Simulation summary

HSE predicts that an O vacancy near the interface of SiO$_2$ on polar 4H-SiC surfaces (3.5 Å into the amorphous SiO2 from interface 1, the Si face, (0001), of 4H-SiC against SiO2, total charge 0, reaction: Si-Si + a free H atom → Si• + H-Si, or a bridge of H) (remark: one path at one site in one model; the products have a lower arrangement; not checked against measurements) has an energy of the final state relative to the neutral site alone and a free H atom of -1.65 eV.
HSE gives an O vacancy near the interface of SiO$_2$ deposited on the polar faces of GaN (3.0 Å into the amorphous SiO2 from interface 1, the Ga face, (0001), of GaN against SiO2, total charge 0, reaction: among the atoms of Si-Si + a free H atom, a step that breaks Ga-O and forms Si-H) (remark: one path at one site in one model; not checked against measurements) an energy of the final state relative to the neutral site alone and a free H atom of -1.63 eV.
HISS predicts that an O vacancy near the HfO$_2$/SiO$_2$/Si$_{0.75}$Ge$_{0.25}$(001) interface (Si$_{0.75}$Ge$_{0.25}$ strained to Si) (2.6 Å into the amorphous SiO2 from interface 1, the upper (001) face of Si0.75Ge0.25 against SiO2, total charge 0, reaction: among the atoms of Si-Si + a free H atom, a step that breaks Si-H and forms Si-Si and Si-H) (remark: one path at one site in one model; not checked against measurements) has an energy of the final state relative to the neutral site alone and a free H atom of -2.80 eV.